Within harmonic transition-state theory on r2SCAN+rVV10//rev-vdW-DF2, the reaction Ru(acac)3* + H* → Ru(acac)2* + Hacac* on Ru(0001) precovered with 7.5 H per nm² (1.59 nm² cell, Hacac: acetylacetone (enol), acac: acetylacetonate) (remark: the same calculation in rev-vdW-DF2 missed its lab check on clean surfaces' barriers; the barrier may be too low, as DFT didn't follow the whole path; DFT didn't follow the whole path; may be too fast, as any rise to the separated fragments isn't counted) is found to have a log10 of the forward rate constant in s⁻¹ (200 °C, per site at unit coverages) of -0.3, a log10 of the forward rate constant in s⁻¹ (300 °C, per site at unit coverages) of 2.1 and a log10 of the forward rate constant in s⁻¹ (400 °C, per site at unit coverages) of 3.7.

Within harmonic transition-state theory on r2SCAN+rVV10//rev-vdW-DF2, MoO2–acac bond cleavage in MoO2(acac)*, leaving MoO2* and acac*, on Mo(110) (acac: acetylacetonate) (remark: the same calculation in rev-vdW-DF2 missed its lab check on barriers; the barrier may be too low, as DFT didn't follow the whole path; an earlier saddle may be higher) is found to have a log10 of the forward rate constant in s⁻¹ (200 °C) of 3.6, a log10 of the forward rate constant in s⁻¹ (300 °C) of 5.5, a log10 of the forward rate constant in s⁻¹ (400 °C) of 6.8 and a log10 of the backward rate constant in s⁻¹ (300 °C, per site at unit coverages) of 1.9.

the surface reaction H2(ad) → 2 H(ad) on Ir(111) with coadsorbed acetylacetonate (acac) at 3.1 nm⁻² (1.61 nm² cell, acac: acetylacetonate) was studied in harmonic transition-state theory on optB88-vdW//rev-vdW-DF2 (remark: the same calculation in rev-vdW-DF2 missed its lab check on clean surfaces' barriers; an adsorbed state may be short-lived; only a state on top of the layer, and a chemisorbed one may have been missed; it may split as it lands; the layer has a lower arrangement that the search missed; the search may have missed a lower arrangement of the layer; no saddle, as the path falls straight to the products), where its log10 of the forward rate constant in s⁻¹ (200 °C) equals 10.2, its log10 of the forward rate constant in s⁻¹ (300 °C) equals 10.2 and its log10 of the forward rate constant in s⁻¹ (400 °C) equals 10.2.

the surface reaction H2O* + Cl* ⟶ HCl* + OH* on the Rh(211) slab was studied in harmonic transition-state theory on RPBE//rev-vdW-DF2 (remark: freeing the products takes more than this barrier; a reactant or product has no intact minimum), where its log10 of the forward rate constant in s⁻¹ (200 °C, per site at unit coverages) equals -0.1, its log10 of the forward rate constant in s⁻¹ (300 °C, per site at unit coverages) equals 2.0 and its log10 of the forward rate constant in s⁻¹ (400 °C, per site at unit coverages) equals 3.4.

Within harmonic transition-state theory on r2SCAN+rVV10//rev-vdW-DF2, the loss of one H atom from adsorbed SiH2I2 to the Cu(111) surface, leaving SiHI2* and H* (remark: the same calculation in rev-vdW-DF2 missed its lab check on barriers; an adsorbate has partly split; the barrier may be far too high, as the path may not begin at the reactant's lowest pose; it probably has a faster way to split; only an estimate, as no saddle converged; a reactant or product has no intact minimum) is found to have a log10 of the forward rate constant in s⁻¹ (200 °C) of 8.5, a log10 of the forward rate constant in s⁻¹ (300 °C) of 9.3 and a log10 of the forward rate constant in s⁻¹ (400 °C) of 9.9.